Crystal  Case  Method  Remark  ΔE$_{B}$(Zn 1s, initial state) with respect to the pristine-film Zn average [eV]  Initial-state ΔBE(Zn 1s) vs. the same atom without the defect [eV]
amorphous In-Ga-Zn oxide (In:Ga:Zn = 3:1:1)  Zn atom (bonded to 4 O; 2.54 Å from the defect) at interstitial H (charge +1; as a hydroxyl; nearest metals In at 2.4 Å, Zn at 2.5 Å, Zn at 2.6 Å, In at 2.6 Å and In at 2.6 Å)  r²SCAN  not checked against measurements; a learned potential made the glass; without the cell's charged background, about 0.2 eV higher per unit of positive charge; with the core hole its sign may differ  0.18  0.06
non-crystalline Ga-Zn oxide of metal composition Ga:Zn = 1:2  Zn atom (bonded to 4 O; 2.85 Å from the defect) at interstitial H (charge +1; as a hydroxyl; nearest metals Zn at 2.4 Å, Zn at 2.4 Å, Zn at 2.4 Å, Ga at 2.6 Å and Zn at 2.8 Å)  r²SCAN  not checked against measurements; a learned potential made the glass; includes a lasting rearrangement of the glass; without the cell's charged background, about 0.2 eV higher per unit of positive charge; with the core hole its sign may differ  -0.55  0.18